First-principles data

magnesium zirconium oxide MgZr4O9 in C2/m
functional: diffusion Monte Carlo on cohesion (with LDA's fixed nodes, against r2SCAN)
cohesive energy correction ΔE_coh from diffusion quantum Monte Carlo: 0.10 eV/atom

wurtzite-derived Mg2N3P
functional: diffusion Monte Carlo on cohesion (with LDA's fixed nodes, against r2SCAN)
cohesive energy correction ΔE_coh from diffusion quantum Monte Carlo: -0.02 eV/atom

B6Ba8N12Sr in Pm-3m
functional: diffusion Monte Carlo on cohesion (with LDA's fixed nodes, against r2SCAN)
cohesive energy correction ΔE_coh from diffusion quantum Monte Carlo: -0.11 eV/atom

yttrium iodide YI3 in R-3
functional: diffusion Monte Carlo on cohesion (with LDA's fixed nodes, against r2SCAN+rVV10)
cohesive energy correction ΔE_coh from diffusion quantum Monte Carlo: 0.02 eV/atom